Simulation summary

| crystal | space group | functional | bulk modulus K [GPa] |
|---|---|---|---|
| monoclinic TaMoC | C2/m | r2SCAN meta-GGA | 272 |